GaAlO3 [Pm-3m] by PBEsol → volume per atom 9.6 A^3/atom
Mg2N2O7 [C2/m, No. 12] by MACE-MPA-0+D3(BJ) (machine-learned potential) → volume per atom 9.5 A^3/atom
LaInSb [I4_1md, No. 109] by SevenNet-0 (machine-learned potential) (remark: doubtful: it relaxed to a cell whose proportions differ from the given one's by over 8%) → volume per atom 33.0 A^3/atom
In4Ga2N3As3 [Cm, No. 8] by PBEsol → volume per atom 19.4 A^3/atom